Formula, Space group, Method, Vibrationally corrected equilibrium volume at 300 K (machine learning interatomic potential) [A^3/atom]
Ni2SnTb, P63/mmc, "a learned potential, at 300 K with vibrations, on a structure that the potential relaxed and DFT didn't", 17.70
KPbTl, P4/nmm, "a learned potential, at 300 K with vibrations, on a structure that the potential relaxed and DFT didn't", 35.26
As2Ni2Tb, P4/nmm, "a learned potential, at 300 K with vibrations, on a structure that the potential relaxed and DFT didn't", 15.97
Cu4KP2, R-3m, "a learned potential, at 300 K with vibrations, on a structure that the potential relaxed and DFT didn't", 16.81